Computed values

CoCl2 adsorbed on Al/Co-terminated CoAl(110) precovered with 6.6 Cl per nm², 0.91 nm² cell; rev-vdW-DF2; shortest Co(adsorbate)–Co(surface) bond length: 2.23 Å; minimum adsorbate–surface Co–Al distance: 2.46 Å; minimum adsorbate–surface Cl–Co distance: 2.32 Å; maximum Co–Cl bond distance in the adsorbate: 2.24 Å